First-principles data

| compound | space group | system | functional | result |
|---|---|---|---|---|
| Fe2VO4F | #141 | - | r2SCAN+U | largest altermagnetic band splitting 0.39 eV; average altermagnetic spin splitting 0.108 eV; energy by which the lowest altermagnetic ordering is favored over its best non-AM competitor 7.7 meV per magnetic atom |
| NiHfTe4 | #11 | - | r2SCAN+rVV10 | crystallographic density Dx 7.84 g/cm^3; E_compound − E_competing phases 116 meV per atom; cohesive energy 4.10 eV per atom; density of states at the Fermi energy 0.40 per eV per atom |
| Ca2YFeO5 | #194 | - | r2SCAN meta-GGA | net magnetization 0.00 μ_B/atom |
| Mn3Te4 | #12 | double counting: following, bands: pbesol, kelvin: 600 | PBEsol+DMFT at 600 K | magnetic-ion character at the poorer band edge in DMFT, set to 0 if gapless or if a wide band determines the gap 0.00 % |